When InAl3P2Sb2 (space group Cmm2) is calculated with PBE0, the calculated VBM–CBM gap is 1.76 eV.
When cubic TiFeIrIn (space group F4̄3m, cubic) is calculated with r2SCAN (remark: without LO-TO splitting), the maximum zone-center phonon frequency (no LO-TO splitting) is 235 cm-1.
We ran HSE06 on orthorhombic ScAlN₂ (space group Pmm2, orthorhombic) and found that its calculated VBM–CBM gap is 1.97 eV.
We ran PBE0 on NiPdAg2O4 (space group P2/m) (+2% biaxial strain in the (001) plane, other dimensions held) and found that its calculated lowest direct bandgap is 2.744 eV, its strain energy per atom is 9.670 meV per atom and its average in-plane stress (tensile positive) is 5.943 GPa.
When monoclinic Hf₂Zr₄B₃C (space group C2, monoclinic) is calculated with HSE06, the E_form is -0.55 eV atom⁻¹.
When cubic Nb₃Rh (space group Fm3̄m, cubic) is calculated with WC, the DOS near E_F (about ±0.2 eV) is 0.660 states/eV per atom and the Fermi velocity averaged over the Fermi surface is 3.646 10⁵ m/s.
When orthorhombic MgHg₂O₃ (space group Immm, orthorhombic) is calculated with PBEsol, the density ρ is 10.20 g/cm^3, the a-axis length is 3.286 Å and the mean distance between the mercury site and the 6 closest atoms is 2.438 Å.
We ran MACE-MPA-0 (machine-learned potential) on TaSiSb (space group P4/nmm) and found that its E_form is -0.28 eV atom⁻¹.
When B2Al4P5As (space group P3m1) (+1.5% biaxial strain in the (0001) plane) is calculated with vdW-DF-cx, the calculated VBM–CBM gap is 0.68 eV.
We ran HSE06 on tetragonal Ti₂ZnSn (space group I4̄m2, tetragonal) and found that its calculated VBM–CBM gap is 0.00 eV.
When Nb2Pd3Pt3 (space group C222) is calculated with HSE06, the mean atomic volume is 15.3 A^3/atom.
We ran PBEsol on orthorhombic Mn₂B₂Si (space group Cmmm, orthorhombic) (-1.6% biaxial strain in the (001) plane) and found that its softest optical mode frequency at q = 0 (negative if unstable) is 190.4 cm-1.
We ran HSE12 on TiMoZn4 (space group F-43m) and found that its calculated VBM–CBM gap is 0.00 eV.
When TaPt8 (space group I4/mmm) is calculated with HSE12, the calculated VBM–CBM gap is 0.00 eV.
When trigonal Hf₂TaW₂N₅ (space group P3m1, trigonal) is calculated with PBEsol, the E_form is -1.00 eV atom⁻¹.
When KNaIn2Si2 (space group P4mm) is calculated with r2SCAN, the mean atomic volume is 26.7 A^3/atom.
When trigonal WMoSi₂C₄ (space group P3m1, trigonal) (+2% uniaxial strain along [0001]) is calculated with OFR2, the DOS near E_F (about ±0.2 eV) is 0.429 states/eV per atom, the strain energy per atom is 5.629 meV per atom and the applied uniaxial stress (σ > 0 for tension) is 8.075 GPa.
We ran PBEsol on tetragonal Cd₂SnSiP₄ (space group I4̄, tetragonal) (+2.4% biaxial strain in the (110) plane) (remark: without LO-TO splitting) and found that its maximum zone-center phonon frequency (no LO-TO splitting) is 439 cm-1.
When orthorhombic Sc₂GeO₅ (space group Cmc2₁, orthorhombic) is calculated with HSE06, the calculated VBM–CBM gap is 5.33 eV.
We ran r²SCAN+SOC on La3ScO (space group Pm-3m) and found that its mean atomic volume is 26.9 A^3/atom.
When rhombohedral Y₂Rh₃Si (space group R3̄m, rhombohedral) is calculated with HSE06, the DOS near E_F (about ±0.2 eV) is 0.407 states/eV per atom.
When Ir4Cu3 (space group R3) is calculated with rMS-RPBEl (remark: doubtful: it includes the strain energy of another functional's geometry), the E_form is 0.13 eV atom⁻¹.
When tetragonal LuCuS₂ (space group P4̄2₁m, tetragonal) is calculated with PBEsol, the E_form is -1.35 eV atom⁻¹.
When tetragonal CdZnSSe (space group P4̄m2, tetragonal) is calculated with PET-MAD-S 1.6 (machine-learned potential), the mean atomic volume is 23.9 A^3/atom.
When hexagonal Mg₂LaCdP₃ (space group P6₃/mmc, hexagonal) is calculated with r2SCAN, the effective mass of electrons is 0.52 m_e.
When unstrained AgGaS2 (chalcopyrite, I-42d) is measured, the static permittivity is 8.37. When tetragonal silver gallium sulfide (+0.75% uniaxial strain along [001]) is calculated with PBEsol (remark: doubtful), the static dielectric constant ε_0 is 10.3.
When trigonal Hf₃Zr₂S₆Se₄ (space group P3m1, trigonal) is calculated with rVV10, the mean atomic volume is 24.1 A^3/atom.
We ran PBEsol on cubic ScZrRuFe (space group F4̄3m, cubic) (-0.75% biaxial strain in the (001) plane) and found that its DOS near E_F (about ±0.2 eV) is 0.737 states/eV per atom, its Fermi velocity averaged over the Fermi surface is 4.045 10⁵ m/s, its strain energy per atom is 1.822 meV per atom and its average in-plane stress (tensile positive) is -2.625 GPa.
When tetragonal AgHg₂GaTe₄ (space group I4̄2m, tetragonal) is calculated with r2SCAN (remark: without LO-TO splitting), the maximum zone-center phonon frequency (no LO-TO splitting) is 192 cm-1.
We ran LDA on rhombohedral BaIr₂Cd (space group R3̄m, rhombohedral) (remark: doubtful) and found that its Fermi velocity averaged over the Fermi surface is 2.967 10⁵ m/s.
We ran r2SCAN on KScPo2 (space group P63/mmc) and found that its effective mass of electrons is 0.69 m_e.
When cubic In₄As₃Bi (space group P4̄3m, cubic) is calculated with PBEsol+D3(BJ), the E_form is -0.04 eV atom⁻¹.